First-principles data

According to DFT (r2SCAN), Sn at infinite dilution in Ta3W [Immm, No. 71] has a heat of solution of Sn of 0.17 eV, a heat of solution of Sn at saturation of 0.79 eV and a change of volume by one atom of Sn of 5.0 Å³.

At the DFT (r2SCAN) level, Sn at infinite dilution in HfTi5C5 [C2/m, No. 12] shows a heat of solution of Sn of 3.01 eV, a heat of solution of Sn at saturation of 3.78 eV and a change of volume by one atom of Sn of 4.3 Å³.